Simulation summary

DFT-r2SCAN run on alpha-Al2O3 (R-3c), (0001) surface, 6.5 Å film (remark: doubtful: it includes the strain energy of another functional's geometry) finished: surface energy γ = 1.78 J m-2; vs measured: Al2O3 (R-3c): mean surface energy = 1 J/m² (from equilibrium with liquid nickel, sessile drop)
DFT (LDA) run on β-moly disilicide(11-20) surface (P6222, #180), film thickness 8.4 Å (remark: doubtful: it includes the strain energy of another functional's geometry) finished: surface energy γ = 2.51 J m-2